DFT results

We ran r²SCAN on BaPdInSn2 in I4mm and found that its enthalpy of formation is -0.7 eV per atom.
When HfTi2Pt4As4 in I-42m is calculated with PET-MAD-S 1.6 (machine-learned potential), the enthalpy of formation is -0.8 eV per atom.
When Au4SnPbSb4 in C2/m is calculated with PET-OMAD-S (machine-learned potential), the enthalpy of formation is 0.0 eV per atom.
We ran PBEsol on Ti3MoRu2 in P4/mmm and found that its enthalpy of formation is -0.5 eV per atom.